rosiaite-type calcium metaantimonate was studied in revPBE+D3(BJ), where its computed largest gap near EF equals 2.963 eV and its computed gap between the highest occupied and lowest unoccupied levels equals 2.963 eV. In experiments on it, the band gap is 3.6 eV (layered structure). Within PBE, the (11-20) surface of Pb2SSe (R-3m) (8.6 Å film) is found to have an average nearest-neighbor distance of 2.793 Å, a slab thickness between the outermost nuclei of 6.497 Å and a shortest interatomic contact of 2.753 Å.